Calculated properties

Pt$_4$Ge (P$\bar{1}$, No. 2)
functional: HSE06
calculated E$_g$: 0.0 eV

PbPt$_7$ (Fm$\bar{3}$m, No. 225), same cell size and shape as Pt$_7$Ge
functional: OFR2
density of states within about 0.2 eV of the Fermi energy: 1.048 states/eV per atom

alpha-Zr (P63/mmc)
functional: r²SCAN
unit-cell parameter a: 3.241 angstrom
c-axis length: 5.166 angstrom
crystallographic density D$_x$: 6.445 g/cm³
nearest-neighbor distance averaged over all atoms: 3.190 angstrom
lab value: a = 3.232, c = 5.147 Å (alpha, close-packed hexagonal), density = 6500 kg/m³, or 6.5 g/cm³ (343 K)

Bi$_2$PdFeTi$_2$ (I$\bar{4}$2d, No. 122), under an applied pressure of 2.5 GPa
functional: PBEsol
V/N: 19 Å³/atom

CuMnO2 (R-3m)
functional: PBEsol
magnetic moment: 1.0 μB per atom

Al$_3$Fe$_2$ (P$\bar{3}$m1, No. 164), same cell size and shape as Fe$_2$Ga$_3$
functional: TASK
magnetic moment: 0.9 μB per atom

CuMn2InTe4 (I-42m)
functional: HSE06
magnetic moment: 0.0 μB per atom

Cu$_2$InCd$_3$Mg$_2$ (C222, No. 21)
functional: r²SCAN
V/N: 18 Å³/atom

GaZn$_2$Sc (Cmcm, No. 63)
functional: PET-OMat-S (machine-learned potential)
remark: without LO-TO splitting
ω$_{max}$(Γ): 232 cm-1

GaAl$_4$NP$_4$ (Imm2, No. 44), under uniaxial strain of +2% in the [001] direction, other dimensions fixed
functional: LDA
CBM effective mass: 0.18 m0

NiIrMo (P2$_1$/m, No. 11)
functional: SevenNet-l3i5 (machine-learned potential)
remark: doubtful: it relaxed to a cell whose proportions differ from the given one's by over 8%; without LO-TO splitting
ω$_{max}$(Γ): 218 cm-1

Zn$_7$STe$_6$ (I$\bar{4}$m2, No. 119)
functional: PET-OMat-S (machine-learned potential)
bulk elastic modulus: 45 GPa